First-principles data

r²SCAN gives an N dangling bond (backed by two Al and one Ga) with added H near the interface of Si3N4 on the polar faces of Al0.25Ga0.75N (1.0 Å into the Al0.25Ga0.75N from interface 2, the N face, (000-1), of Al0.25Ga0.75N against Si3N4) (remark: one site in one model; this method missed its lab check) a N–H separation at charge state 0 of 1.026 Å, a ν̃_harm(N-H), charge state 0 of 3360 cm-1, an anharmonic N-H stretch wavenumber, charge state 0 of 3202 cm-1, a harmonic ν(N-D) at q = 0 of 2455 cm-1 and an anharmonic ν(N-D), q = 0 of 2371 cm-1.